DFT results

With DFT-r2SCAN, we obtain for an O atom (bonded to 1 In, 2 Ga and 1 Zn; to 1 In, 1 Ga and 1 Zn without the defect; 2.60 Å from the defect) at interstitial H (charge -1; as H on metal; nearest metals Ga at 1.6 Å, In at 2.5 Å, In at 2.7 Å, Ga at 3.2 Å and Ga at 3.3 Å) in amorphous In-Ga-Zn oxide (In:Ga:Zn = 3:2:1) (remark: not checked against measurements; a learned potential made the glass; usually not the lowest form at this charge; includes a lasting rearrangement of the glass; without the cell's charged background, about 0.2 eV higher per unit of positive charge; with the core hole its sign may differ) a ΔEB(O 1s, initial state) with respect to the pristine-film O average of -0.15 eV and a change in the atom's initial-state O 1s binding energy on introducing the defect of 0.34 eV.
With r²SCAN+rVV10, we obtain for RuCpEt(CO)2 adsorbed on α-cristobalite SiO2(101) with 4.9 single silanols per nm² (coverage 0.61 per nm², intact) a shortest H···O hydrogen-bond distance (surface O-H donor) of 1.99 Å and a largest change in Ru-C bond length on adsorption of -0.015 Å.